According to GAM, a neutral O vacancy defect (site 2 of 4) in Cu₂ZnO₄ (R3m, no. 160) (28-atom cell) has a density of states within about 0.4 eV of the Fermi level of 0.647 states/eV per atom.
According to r²SCAN, Pt substituting for Ir (site 2 of 3) in Ru3Ir (P3m1) (11.1% Pt) (remark: doubtful: the k-mesh, or the interpolation on it, may be too coarse) has a density of states within about 0.4 eV of the Fermi level of 0.816 states/eV per atom.
At the HSE06+D3(BJ) level, a neutral Hf vacancy defect (site 3 of 3) in Hf₃TaS₇Se (P3m1, no. 156) (36-atom cell) shows a density of states within about 0.4 eV of the Fermi level of 0.215 states/eV per atom.
According to TASK, Ge₄P₇N (R3, no. 146) has a density of states within about 0.4 eV of the Fermi level of 0.185 states/eV per atom.
At the r²SCAN+D3(BJ) level, a neutral Sc interstitial in Sc3Se (Pnma) (32-atom cell) shows a density of states within about 0.4 eV of the Fermi level of 0.892 states/eV per atom.
According to HSE06, a neutral Sb vacancy defect in PdCu₄Sb (F-43m, no. 216) (24-atom cell) has a density of states within about 0.4 eV of the Fermi level of 0.291 states/eV per atom.
According to PBEsol, Ca2Ru2O7 (Fd-3m) (remark: doubtful: the cells may be in different spin or electronic states, so their differences needn't come from the stated change) has a density of states within about 0.4 eV of the Fermi level of 0.648 states/eV per atom.
At the PBEsol level, GdFe₂ (Fd-3m, no. 227) shows a density of states within about 0.4 eV of the Fermi level of 1.156 states/eV per atom, a spin polarisation near the Fermi level of -27.98 % and a largest spin moment on one atom of 6.742 μB.
According to MS2, Ag₃Pd₃Cd₂ (Fmmm, no. 69) has a density of states within about 0.4 eV of the Fermi level of 0.260 states/eV per atom.
According to r²SCAN+rVV10, Ga incorporated on the Al sublattice in InAlTe₃ (R3m, no. 160) (1 in 7) has a density of states within about 0.4 eV of the Fermi level of 0.077 states/eV per atom.
At the TASK level, a neutral C interstitial in CaAuAl4Ge2 (R-3m) (32-atom cell) shows a density of states within about 0.4 eV of the Fermi level of 0.205 states/eV per atom.
At the HISS level, a neutral Cu vacancy (site 2 of 2) in YCu6Ga6 (C2/m) (26-atom cell) shows a density of states within about 0.4 eV of the Fermi level of 0.215 states/eV per atom.